{"formula": "Ca2CuO3", "sg": "Immm", "case": "Zr substituting for Cu, 11.1% Zr", "xc": "LDA", "N(E) within ~0.4 eV of E_F [states/eV per atom]": 0.201}
{"formula": "CuAl2-type iron digermanide", "case": "Ru_Ge, site fraction 1/16", "xc": "HSE06", "N(E) within ~0.4 eV of E_F [states/eV per atom]": 0.292, "spin polarization around the Fermi energy [%]": 5.48, "net spin magnetization integrated over the cell [μB]": 18.52, "maximum atom-resolved spin moment [μB]": 2.720}
{"formula": "Nb3Si2", "sg": "P4/mbm", "case": "Sn substituting for Si, 1 in 12", "xc": "r2SCAN+SOC", "N(E) within ~0.4 eV of E_F [states/eV per atom]": 0.540}
{"formula": "MgCu₂O₃", "sg": "Pmmn, orthorhombic", "xc": "SOGGA11", "N(E) within ~0.4 eV of E_F [states/eV per atom]": 0.377}
{"formula": "1T-silicon ditelluride", "case": "Au_Si, dopant: Au, 11.1%", "xc": "rev-vdW-DF2", "N(E) within ~0.4 eV of E_F [states/eV per atom]": 0.472}
{"formula": "In₅As₂Sb₃", "sg": "C2/m, monoclinic", "case": "neutral V_Sb (site 1 of 2), calculated in a cell of 30 atoms", "xc": "r2SCAN", "N(E) within ~0.4 eV of E_F [states/eV per atom]": 0.414}
{"formula": "VTiTaC₃", "sg": "P3m1, trigonal", "case": "neutral Oᵢ, calculated in a cell of 24 atoms", "xc": "HSE06", "N(E) within ~0.4 eV of E_F [states/eV per atom]": 0.223}
{"formula": "MgIn₅Se₈", "sg": "I4̄m2, tetragonal", "case": "neutral Seᵢ, calculated in a cell of 28 atoms", "xc": "r2SCAN", "N(E) within ~0.4 eV of E_F [states/eV per atom]": 0.082}